Calculated properties

gaseous Mo(C2H4)(CO)5, name: pentacarbonyl(ethylene)molybdenum by binary-encounter-Bethe (BEB) theory on G0W0 levels//ωB97X-D3(BJ) (remark: not checked against measurements) -> electron-impact ionization rate coefficient (Maxwellian electrons, kT = 2 eV) 1.2e-15 m³/s, electron-impact ionization rate coefficient (Maxwellian electrons, kT = 3 eV) 6.8e-15 m³/s, electron-impact ionization rate coefficient (Maxwellian electrons, kT = 5 eV) 3.7e-14 m³/s, electron-impact ionization rate coefficient (Maxwellian electrons, kT = 10 eV) 1.8e-13 m³/s
gaseous GeF4(thf), name: tetrafluoro(tetrahydrofuran)germanium by binary-encounter-Bethe (BEB) theory on G0W0 levels//ωB97X-D3(BJ) (remark: not checked against measurements) -> electron-impact ionization rate coefficient (Maxwellian electrons, kT = 2 eV) 1e-16 m³/s, electron-impact ionization rate coefficient (Maxwellian electrons, kT = 3 eV) 1.4e-15 m³/s, electron-impact ionization rate coefficient (Maxwellian electrons, kT = 5 eV) 1.3e-14 m³/s, electron-impact ionization rate coefficient (Maxwellian electrons, kT = 10 eV) 9.3e-14 m³/s
gaseous Zn(OMe), name: methoxozinc by binary-encounter-Bethe (BEB) theory on G0W0 levels//ωB97X-D3(BJ) (remark: not checked against measurements) -> electron-impact ionization rate coefficient (Maxwellian electrons, kT = 2 eV) 3.4e-16 m³/s, electron-impact ionization rate coefficient (Maxwellian electrons, kT = 3 eV) 2.2e-15 m³/s, electron-impact ionization rate coefficient (Maxwellian electrons, kT = 5 eV) 1.2e-14 m³/s, electron-impact ionization rate coefficient (Maxwellian electrons, kT = 10 eV) 5.8e-14 m³/s
gaseous Ge2, name: digermanium by binary-encounter-Bethe (BEB) theory on G0W0 levels//ωB97X-D3(BJ) (remark: not checked against measurements) -> electron-impact ionization rate coefficient (Maxwellian electrons, kT = 2 eV) 1.6e-15 m³/s, electron-impact ionization rate coefficient (Maxwellian electrons, kT = 3 eV) 7.8e-15 m³/s, electron-impact ionization rate coefficient (Maxwellian electrons, kT = 5 eV) 3.2e-14 m³/s, electron-impact ionization rate coefficient (Maxwellian electrons, kT = 10 eV) 1.1e-13 m³/s
gaseous GeMe2(OMe), name: methoxodimethylgermanium by binary-encounter-Bethe (BEB) theory on G0W0 levels//ωB97X-D3(BJ) (remark: not checked against measurements) -> electron-impact ionization rate coefficient (Maxwellian electrons, kT = 2 eV) 5.3e-16 m³/s, electron-impact ionization rate coefficient (Maxwellian electrons, kT = 3 eV) 3.6e-15 m³/s, electron-impact ionization rate coefficient (Maxwellian electrons, kT = 5 eV) 2.1e-14 m³/s, electron-impact ionization rate coefficient (Maxwellian electrons, kT = 10 eV) 1.1e-13 m³/s
gaseous BH(tBu)2, name: bis(tert-butyl)borane by binary-encounter-Bethe (BEB) theory on Hartree-Fock orbitals with an ωB97M-V threshold (remark: not checked against measurements) -> electron-impact ionization rate coefficient (Maxwellian electrons, kT = 2 eV) 3.5e-16 m³/s, electron-impact ionization rate coefficient (Maxwellian electrons, kT = 3 eV) 3.4e-15 m³/s, electron-impact ionization rate coefficient (Maxwellian electrons, kT = 5 eV) 2.5e-14 m³/s, electron-impact ionization rate coefficient (Maxwellian electrons, kT = 10 eV) 1.5e-13 m³/s
gaseous RuH(CO)2, name: dicarbonylhydridoruthenium by binary-encounter-Bethe (BEB) theory on Hartree-Fock orbitals with an ωB97M-V threshold (remark: not checked against measurements) -> electron-impact ionization rate coefficient (Maxwellian electrons, kT = 2 eV) 5.7e-16 m³/s, electron-impact ionization rate coefficient (Maxwellian electrons, kT = 3 eV) 3.5e-15 m³/s
gaseous N2H, name: diazenyl radical by binary-encounter-Bethe (BEB) theory on G0W0 levels//ωB97X-D3(BJ) (remark: not checked against measurements) -> electron-impact ionization rate coefficient (Maxwellian electrons, kT = 2 eV) 7.1e-17 m³/s, electron-impact ionization rate coefficient (Maxwellian electrons, kT = 3 eV) 5.5e-16 m³/s, electron-impact ionization rate coefficient (Maxwellian electrons, kT = 5 eV) 3.7e-15 m³/s, electron-impact ionization rate coefficient (Maxwellian electrons, kT = 10 eV) 2.1e-14 m³/s
gaseous Si(NH2)4, name: tetraaminosilane by binary-encounter-Bethe (BEB) theory on G0W0 levels//ωB97X-D3(BJ) (remark: not checked against measurements) -> electron-impact ionization rate coefficient (Maxwellian electrons, kT = 2 eV) 4.6e-16 m³/s, electron-impact ionization rate coefficient (Maxwellian electrons, kT = 3 eV) 3.4e-15 m³/s, electron-impact ionization rate coefficient (Maxwellian electrons, kT = 5 eV) 2e-14 m³/s, electron-impact ionization rate coefficient (Maxwellian electrons, kT = 10 eV) 1e-13 m³/s
gaseous Mo(NtBu)2Cl, name: bis(tert-butylimido)chloromolybdenum by binary-encounter-Bethe (BEB) theory on G0W0 levels//ωB97X-D3(BJ) (remark: not checked against measurements) -> electron-impact ionization rate coefficient (Maxwellian electrons, kT = 2 eV) 1e-15 m³/s, electron-impact ionization rate coefficient (Maxwellian electrons, kT = 3 eV) 7.8e-15 m³/s, electron-impact ionization rate coefficient (Maxwellian electrons, kT = 5 eV) 5e-14 m³/s, electron-impact ionization rate coefficient (Maxwellian electrons, kT = 10 eV) 2.6e-13 m³/s
gaseous InCl2(NHtBu), name: (tert-butylamido)dichloroindium by binary-encounter-Bethe (BEB) theory on G0W0 levels//ωB97X-D3(BJ) (remark: not checked against measurements) -> electron-impact ionization rate coefficient (Maxwellian electrons, kT = 2 eV) 4.9e-16 m³/s, electron-impact ionization rate coefficient (Maxwellian electrons, kT = 3 eV) 4.4e-15 m³/s, electron-impact ionization rate coefficient (Maxwellian electrons, kT = 5 eV) 3.1e-14 m³/s, electron-impact ionization rate coefficient (Maxwellian electrons, kT = 10 eV) 1.7e-13 m³/s
gaseous CrF5, name: chromium pentafluoride by binary-encounter-Bethe (BEB) theory on Hartree-Fock orbitals with an ωB97M-V threshold (remark: not checked against measurements; its ionization threshold is unsure) -> electron-impact ionization rate coefficient (Maxwellian electrons, kT = 2 eV) 6.5e-18 m³/s, electron-impact ionization rate coefficient (Maxwellian electrons, kT = 3 eV) 1.4e-16 m³/s, electron-impact ionization rate coefficient (Maxwellian electrons, kT = 5 eV) 2.1e-15 m³/s, electron-impact ionization rate coefficient (Maxwellian electrons, kT = 10 eV) 2.2e-14 m³/s
gaseous Mo(PhEt)2, name: bis(ethylbenzene)molybdenum by binary-encounter-Bethe (BEB) theory on Hartree-Fock orbitals with an ωB97M-V threshold (remark: not checked against measurements) -> electron-impact ionization rate coefficient (Maxwellian electrons, kT = 2 eV) 6e-15 m³/s, electron-impact ionization rate coefficient (Maxwellian electrons, kT = 3 eV) 2.4e-14 m³/s, electron-impact ionization rate coefficient (Maxwellian electrons, kT = 5 eV) 9.5e-14 m³/s
gaseous TiCl3(StBu), name: (tert-butanethiolato)trichlorotitanium by binary-encounter-Bethe (BEB) theory on G0W0 levels//ωB97X-D3(BJ) (remark: not checked against measurements) -> electron-impact ionization rate coefficient (Maxwellian electrons, kT = 2 eV) 5.9e-16 m³/s, electron-impact ionization rate coefficient (Maxwellian electrons, kT = 3 eV) 5.4e-15 m³/s, electron-impact ionization rate coefficient (Maxwellian electrons, kT = 5 eV) 3.8e-14 m³/s, electron-impact ionization rate coefficient (Maxwellian electrons, kT = 10 eV) 2e-13 m³/s
gaseous SiH2(OMe2), name: (dimethyl ether)dihydridosilicon by binary-encounter-Bethe (BEB) theory on G0W0 levels//ωB97X-D3(BJ) (remark: not checked against measurements) -> electron-impact ionization rate coefficient (Maxwellian electrons, kT = 2 eV) 9.8e-16 m³/s, electron-impact ionization rate coefficient (Maxwellian electrons, kT = 3 eV) 5.3e-15 m³/s, electron-impact ionization rate coefficient (Maxwellian electrons, kT = 5 eV) 2.5e-14 m³/s, electron-impact ionization rate coefficient (Maxwellian electrons, kT = 10 eV) 1.1e-13 m³/s
gaseous GaCp3, name: tris(cyclopentadienyl)gallium by binary-encounter-Bethe (BEB) theory on Hartree-Fock orbitals with an ωB97M-V threshold (remark: not checked against measurements) -> electron-impact ionization rate coefficient (Maxwellian electrons, kT = 2 eV) 1.8e-15 m³/s, electron-impact ionization rate coefficient (Maxwellian electrons, kT = 3 eV) 1.1e-14 m³/s, electron-impact ionization rate coefficient (Maxwellian electrons, kT = 5 eV) 5.8e-14 m³/s, electron-impact ionization rate coefficient (Maxwellian electrons, kT = 10 eV) 2.6e-13 m³/s